Computed values

Compound  Case  Functional  Remark  Harmonic frequency [cm⁻¹]  Anharmonic vibrational frequency in the Morse approximation [cm⁻¹]  Harmonic frequency with H replaced by D [cm⁻¹]
α-cristobalite SiO2(101) with 4.9 single silanols per nm²  band of the C-H stretch of CH2 bonded to C and N (mixed with the antisymmetric C-H stretch of CH2 bonded to two C; the highest in wavenumber of 3 such; one mode per cell) at the reacting site after the step O-H* + SiMe3(NC4H8) → O-SiMe2(NC4H8)* + CH4, 1.6 nm² cell  r2SCAN+rVV10  such values missed their lab check in r2SCAN+rVV10; the product may have lower forms  3115  2980  2307